Calculated properties

Ba2Sr3CaMg2Si4O16 (P3m1)
functional: r²SCAN+rVV10
atomic volume: 12.8 Å³ per atom